Compound & Symmetry & Theory & Remark & Result \\
\hline
In2Ge2O7 & Fd-3m & DFT (r2SCAN) & - & density 7.004 g cm⁻³; mean nearest-neighbour (NN) spacing 1.945 Å; length of lattice vector a 9.738 Å; Ge–neighbour distance averaged over the 6 closest atoms 1.884 Å \\
In3Al2NSb4 & R3m & DFT-LDA & doubtful: it includes the strain energy of another functional's geometry & ΔH_f 0.00 eV/atom \\